Computed values

The etch step (*N)2(*NH)SiF + HF(g) + HF(g) → (*N)(*NH)SiF2 + *NH + HF(g) (HF breaking the Si-N back bond (to *N), with a second HF as the proton's relay) on amorphous Si3N4 with 4.3 NH2 and 4.3 NH per nm² (at the Si that starts bonded to F at 1.61, N at 1.70, N at 1.78 and N at 1.82 Å, whose 1.78 Å bond breaks, 1.16 nm² cell) was studied in transition-state theory on RPBE//r2SCAN+rVV10 (remark: r2SCAN+rVV10 missed its lab check on barriers; a higher saddle may lie on the way; a proton is already shared or passed in the adsorbed state; its edge-sharing tetrahedra may be unusually reactive; one patch of a glass that a learned potential made; one site of one small amorphous model; the surface is metastable, as it has a lower form), where its log10(k/s⁻¹) for barrier crossing from the adsorbed state at 25 °C equals -15.3, its log10(k/s⁻¹) for barrier crossing from the adsorbed state at 250 °C equals -3.2 and its log10(k/s⁻¹) for barrier crossing from the adsorbed state at 600 °C equals 3.2.

Within r2SCAN meta-GGA, an O atom (bonded to 2 In and 1 Ga at 1.77 to 2.15 Å) in non-crystalline In-Ga oxide of metal composition In:Ga = 1:1 (non-defective cell, melt-quench realization 5) (remark: such values missed their lab check; a learned potential made the glass) is found to have a NQCC C_Q for ¹⁷O of 5.57 MHz and a η (EFG) of 0.32.

Within rev-vdW-DF2, an ordered monolayer of the carboxylic acid C7H6O2 (R-COOH → RCOO* + H*, R = phenyl, H* on a surface anion) on clean (001) surface of monoclinic ZrO₂ (areal density 2.48 nm⁻², 2-molecule supercell) (remark: this kind of calculation missed its lab check; includes a rearrangement of the surface) is found to have a coating thickness t (highest atom of the surface before coating to highest atom of the monolayer, H ignored) of 5.0 Å.

A C atom (bonded to H and 2 C) of intact adsorbed hexafluoroacetylacetone (enol) on clean (101̄0)-oriented AlN surface (surface concentration Γ = 1.08 nm⁻²) was studied in HSE06 ΔSCF on r2SCAN+rVV10 geometries (remark: its lab check passed, but had no case like this; at best metastable, as a reacted form is lower), where its C 1s binding energy (referenced to the vacuum level of the adsorbate-free surface, calibrated to one measured line) equals 289.68 eV.

Within r2SCAN+rVV10 on rev-vdW-DF2 geometries, an ordered monolayer of the carboxylic acid C13H10O2 (R-COOH → RCOO* + H*, R = biphenyl-4-yl, H* on a surface anion) on clean rutile TiO₂ (110) surface (areal density 3.49 nm⁻², 2-molecule supercell) (remark: not checked against measurements; sensitive to the slab's thickness) is found to have an energy change per molecule on reaction of the gas with the uncoated surface (negative if energy is released) of -2.35 eV.

the gas-phase protolysis MoF5 + HN(CH3)2 → Mo(N(CH3)2)F4 + HF was studied in PW6B95-D3(BJ)//ωB97X-D3(BJ) (remark: the same calculation in ωB97M-V missed its lab check on activation energies), where its ΔH‡(298 K) relative to separated reactants on the doublet surface equals -13.6 kJ mol⁻¹.

The reaction Sr* + 2 F* + 2 CO(g) → Sr vacancy + SrF2(CO)2(g) at a top Sr atom (originally bonded to 7 F) on (111) SrF₂ (1.29 nm² slab cell) was studied in RPBE//r2SCAN+rVV10 (remark: not checked against measurements), where its overall reaction energy per removed atom equals 4.65 eV.

the C adatom on the stepped Ru(101̄5) surface (C at 1.0 at./nm², strongest binding site) was studied in rev-vdW-DF2, where its signed vertical distance of C above the clean slab's top atoms equals -0.20 Å, its r(C–nearest Ru) equals 2.01 Å and its net Bader charge of C equals -0.69 e.

N-site C at the Σ5 (210)[001] symmetric tilt grain boundary of cubic rock-salt TiN (areal solute density 1/0.80 nm⁻²) was studied in r2SCAN meta-GGA (remark: not checked against measurements), where its lowest segregation energy, referenced to a substitutional site in bulk TiN (negative values favour segregation) equals -0.07 eV.

IrCl₃(ads) → IrCl₂(ads) + Cl(ads) on Ir(111) at a Zn precoverage of 15.5 nm⁻² (slab cell with a surface area of 1.03 nm²) was studied in harmonic transition-state theory on RPBE//rev-vdW-DF2 (remark: it may split as it lands; may be too fast, as any rise to the separated fragments isn't counted), where its log₁₀ of the forward rate constant k_f (s⁻¹) at 200 °C equals 9.2, its log₁₀ of the forward rate constant k_f (s⁻¹) at 300 °C equals 9.8 and its log₁₀ of the forward rate constant k_f (s⁻¹) at 400 °C equals 10.2.

a single Mn atom adsorbed on clean TiC(100) was studied in r2SCAN+rVV10 (remark: this method missed its lab check on barriers; functionals disagree on its spin), where its E_d (hopping, easiest direction) equals 0.271 eV.

Within PBEsol + Kubo-Greenwood, atomic site-swapping disorder in vanadium trialuminide (I4/mmm, no. 139) (D0_22-type, order parameter η = 0.75 (η = 1 ordered, η = 0 random), moments initialized parallel, no thermal atomic motion, isotropic average, spin-up and spin-down conductivities summed) (remark: not checked against measurements; spin mixing could raise it; unreliable and perhaps mostly an artifact, as the method gives even the perfect crystal a sizable resistivity; the host has few or slow carriers, so it may be off severalfold) is found to have a residual (zero-temperature) resistivity of 250 μΩ-cm.

a vacancy on the Si site with added H near the Si₃N₄/Si(001) interface (located in Si, interface 1 at a distance of 1.2 Å) was studied in HSE06 hybrid DFT (remark: one site in one model; the passivant doesn't stay bonded at the defect; its rebonding leaves an atom further out short of a bond; its depth differs with its charge), where its integrated spin density in charge state +1 equals 0.00 Bohr magnetons, its nearest-neighbour distance of the H atom (H–N), q = +1 equals 1.016 Å and its intrinsic atomic orbital charge, H atom, q = +1 equals 0.32 e.

an α-In2Se3-type monolayer of Al2Se2Te (Se-Al-Te-Al-Se from the bottom) (uniform polarization reversal at fixed lattice, starting with the fourfold metal below and sixfold above, s is the path length over all atoms) was studied in r2SCAN+rVV10 (remark: not checked against measurements), where its electrostatic potential step ΔV at path length s = 2.19 Å (upper minus lower vacuum) equals -0.36 V and its electrostatic potential step ΔV at path length s = 2.51 Å (upper minus lower vacuum) equals 0.00 V.

Within r2SCAN+rVV10, a C atom (bonded to H, 2 C and Hf; one of 5 alike) of intact adsorbed HfCp(NMe2)3 on clean Pt(111) (surface concentration Γ = 0.94 nm⁻²) is found to have a d(C–H) of 1.08 Å, a shortest C–C bond of 1.40 Å, a largest bond length d(C–C) of 1.42 Å, a d(C–Hf) of 2.59 Å and a height relative to the topmost heavy atom of the surface before adsorption of 5.2 Å.

the dissociation of adsorbed Si₂H₆ into adsorbed SiH₃SiH₂ and adsorbed H on the Si-terminated (011) surface of PtSi (b < a < c setting) precovered with 5.1 F per nm² (slab cell with a surface area of 1.58 nm²) was studied in optB88-vdW//rev-vdW-DF2 (remark: the same calculation in rev-vdW-DF2 missed its lab check on clean surfaces' barriers; it may split as it lands), where its activation energy from the adsorbed reactant equals 0.44 eV.

the gas-phase ligand exchange MoH2(EtCp)2 + AlH3 → MoH3(EtCp) + AlH2(EtCp) was studied in transition-state theory with Eckart tunneling on ωB97M-V//ωB97X-D3(BJ) (remark: not checked against measurements; in ωB97M-V at 300 °C it's limited by the products' separation, so only an upper bound; needs a change of spin, so may be far slower), where its base-10 logarithm of the bimolecular rate constant in cm³ molecule⁻¹ s⁻¹ for the triplet path at 100 °C in the high-pressure limit equals -37.7, its base-10 logarithm of the bimolecular rate constant in cm³ molecule⁻¹ s⁻¹ for the triplet path at 200 °C in the high-pressure limit equals -30.6, its base-10 logarithm of the bimolecular rate constant in cm³ molecule⁻¹ s⁻¹ for the triplet path at 300 °C in the high-pressure limit equals -26.0 and its base-10 logarithm of the bimolecular rate constant in cm³ molecule⁻¹ s⁻¹ for the triplet path at 400 °C in the high-pressure limit equals -22.8.

parallel two-layer GaS with the top layer sliding from BccB to CaaC over an AbbA bottom layer (8 GPa pressure applied perpendicular to the layers, first letter is the lowest site, anion sites in capitals) was studied in r2SCAN+rVV10 (remark: not checked against measurements), where its in-plane lattice parameter a constrained to the monolayer value equals 3.576 Å, its Δ(V_vac,top − V_vac,bottom) equals 74.4 mV, its switchable 2D polarization (half the absolute change in out-of-plane dipole moment per unit area) equals 0.329 pC/m, its energy barrier to lateral sliding of the layers equals 70.02 meV per unit cell, its lateral sliding barrier divided by the in-plane cell area equals 6.321 meV/Å^2 and its monolayer 2D elastic constant C11 equals 97.3 N/m.

Within r2SCAN meta-GGA, a Zn atom (bonded to 4 O; to 5 O without the defect; 2.06 Å from the defect) at an O vacancy (charge 0; the missing O was bonded to 2 In and 2 Zn; nearest metals Zn at 1.8 Å, In at 1.9 Å, Zn at 2.1 Å, In at 2.4 Å and Ga at 3.4 Å) in amorphous InGaZnO_x (In/Ga/Zn molar ratio 4/2/3) (remark: such values missed their lab check; a learned potential made the glass) is found to have a ⁶⁷Zn NQCC (C_Q) of 24.5 MHz and a η (EFG) of 0.22.

a shorted capacitor of wurtzite Al0.67Sc0.33N (0001) between W(110) electrodes (8 cation planes thick, ordered alloy with zigzag chains of the rarer cation, bcc W strained to fit the film, abrupt single-domain model, with 2/3 N added for each outermost cation at its top interface, at the bottom electrode) was studied in PBEsol on r2SCAN+rVV10 geometries (remark: the same calculation in r2SCAN+rVV10 missed its lab check; an electrode reconstructed; includes any change in the interface's bonding), where its n-type Schottky barrier for P away from the electrode relative to P toward it equals -0.45 eV.

Interstitial O next to a vacancy of Si in HfSi2 (Cmcm) (vacancy on the 4c Si site whose nearest neighbor is Si at 2.58 Å) was studied in DFT (PBEsol) (remark: not checked against measurements), where its formation energy above that of the most favorable O site, at the Hf-rich extreme where the formation energy of a native defect falls to zero equals 0.78 eV, its formation energy above that of the most favorable O site, at the Si-rich extreme where the formation energy of a native defect falls to zero equals 1.66 eV and its formation energy relative to the most stable O site, at the midpoint of the chemical potential range equals 0.78 eV.

sphalerite-structure GaN:(Zn,Ge) with 4.17 at.% Zn and 4.17 at.% Ge relative to all cations (fully relaxed, single Ga₄₄Zn₂Ge₂N₄₈ SQS) was studied in DFT-LDA (remark: the same calculation in HSE06 missed its lab check), where its theoretical bandgap (counting any defect levels) equals 1.3 eV.

Within one-shot HSE06 on r2SCAN+rVV10 orbitals and geometries, a free-standing (001) slab of antipolar orthorhombic (Pbca) ZrO₂ with 6 cation layers (Miller indices based on a 10.1 × 5.3 × 5.1 Å unit cell, unpassivated, 2 Gd_Zr + 1 V_O per 53 Å² cell, Gd in the surface cation layer) (remark: the same calculation in r2SCAN+rVV10 missed its lab check; includes a lasting rearrangement of the host; the doped film is only metastable with the dopants in the middle; includes a rearrangement of a face with the dopants in the middle) is found to have a segregation energy relative to the film center (negative if favorable) of -0.498 eV per Gd.

The complex formed by a C-on-Si antisite defect and a S atom occupying a C lattice site in 4H-silicon carbide (4H polytype, charge +1, spin 1/2, on the hexagonal site of C and the quasi-cubic site of Si, about Cs symmetry, nucleus: C with 4 Si at 1.87 to 1.90 Å, 4.34 Å from the atom with the most spin, mean of 2 alike) was studied in DD-PBE0 on HSE06 geometries, where its isotropic HFCC for ¹³C equals 16.1 MHz, its b(¹³C) (where A∥ = a + 2b) equals 1.34 MHz and its Voronoi spin population of the atom equals 0.014 electrons.

an isolated Hf adatom on clean β-Mo₂N(001) was studied in rev-vdW-DF2 (remark: the same calculation in r2SCAN+rVV10 missed its lab check on barriers), where its E_d (hopping, easiest direction) equals 0.718 eV.

Ru adatom at a close-packed Pd(100) step was studied in transition-state theory on r2SCAN+rVV10 with PBEsol's prefactor (remark: this method missed its lab check on barriers; the adatom is metastable, as it's lower once it enters or rearranges the surface; the slab's magnetism may be an artefact), where its hop frequency per pathway for crossing the descending step at 25 °C equals 2.6e-13 s⁻¹, its hop frequency per pathway for crossing the descending step at 100 °C equals 2.9e-08 s⁻¹, its hop frequency per pathway for crossing the descending step at 250 °C equals 0.016 s⁻¹ and its hop frequency per pathway for crossing the descending step at 400 °C equals 25 s⁻¹.

The complex formed by a C atom occupying an O lattice site and a Ga atom occupying a Hf lattice site in HZO (Pc, no. 7) (ordered alloy, lowest-energy configuration for each charge state) was studied in r2SCAN meta-GGA (remark: not checked against measurements), where its trap level E_t − E_v (+/3-) equals 2.73 eV, its dε(+1/-3)/dP, referenced to the VBM equals 10 meV/GPa and its pressure coefficient of the depth of the (+1/-3) charge transition level below the conduction band edge equals 3 meV/GPa.

Mn_5/ZrN(100) (clean surface) (most stable structure located, not reacted with the substrate) was studied in RPBE (remark: the same calculation in r2SCAN+rVV10 missed its lab check; the program warned about an electronic state), where its energy per atom to break the cluster up completely into isolated adatoms on the surface equals 0.81 eV, its E_detach (one atom to an isolated adatom) equals 1.59 eV, its average binding energy per atom of the supported cluster, free-atom reference (positive = bound) equals 2.28 eV and its energy cost of dividing into two surface-bound clusters with 3 and 2 atoms equals 2.00 eV.

Within r2SCAN meta-GGA, an O atom (bonded to 2 Ga and 1 Zn; 2.94 Å from the defect) at an O vacancy with one H 2.4 Å away (charge -1; as H on metal; the missing O was bonded to 1 Ga and 2 Zn; the metals nearest to the vacant site are Ga at 1.4 Å, Zn at 1.6 Å, Zn at 1.7 Å, Ga at 3.3 Å and Ga at 3.4 Å) in amorphous Ga-Zn oxide (Ga:Zn = 1:1) (remark: such values missed their lab check; a learned potential made the glass; metals trap two of the electrons; the sign means little, as η is near 1) is found to have a NQCC C_Q for ¹⁷O of -3.88 MHz and a η (EFG) of 0.94.

An O atom (neighbours In at 2.06 Å (which has 5 O), In at 2.11 Å (5 O), In at 2.15 Å (5 O)) in amorphous InGaZnO_x (In/Ga/Zn molar ratio 10/1/1) (sample 5, generated by quenching, no defect introduced, smeared by 1 eV, energy axis anchored to the peak position measured for ZnO) was studied in r2SCAN with half a core hole (remark: such values missed their lab check; a learned potential made the glass), where its oxygen K-edge XAS onset (0.25 Mb cross-section threshold) equals 530.81 eV, its O K-edge absorption centroid position in the 528–548 eV window equals 538.50 eV, its E_peak (O K-edge XAS, peak 1 of 2) equals 533.4 eV and its O K-edge photoabsorption peak location (no. 2 of 2) equals 538.2 eV.

Within TASK on r2SCAN geometries, bulk CdTe (F-43m) in which 6.25% of the cadmium sites are occupied by sodium (impurity density 9.0×10²⁰ cm⁻³) (periodic doping, neutral charge state, lattice vectors held at pristine r2SCAN+rVV10 values, SOC off) (remark: not checked against measurements) is found to have a ratio of doped to pristine band group velocity at the Fermi level, with supercell folding corrected for of 0.88, a Bloch character of the unfolded band at the Fermi energy of 89 %, a Na-projected weight of the band at E_F of 0.1 % and a Fermi-surface band character from the original atom on the dopant site, before substitution of 1.1 %.

A Zn atom (bonded to 4 O; 2.91 Å from the defect) at an O vacancy (charge +2; the missing O was bonded to 2 In and 2 Zn; nearest metals Zn at 2.1 Å, Zn at 2.5 Å, In at 2.5 Å, Zn at 2.9 Å and In at 2.9 Å) in non-crystalline In-Zn oxide of metal composition In:Zn = 1:3 was studied in r2SCAN meta-GGA (remark: such values missed their lab check; a learned potential made the glass; includes a lasting rearrangement of the glass), where its ⁶⁷Zn NQCC (C_Q) equals -18.9 MHz and its η (EFG) equals 0.84.